Simulation summary

formula; symmetry; method; remark; energy of mixing from Pb4CdSe3Te2 and Pb4CdS3Te2 in the R-3m structure [meV/atom]
Pb4CdSeS2Te2; C2/m, No. 12; HSE12; doubtful: it includes the strain energy of another functional's geometry; -0.027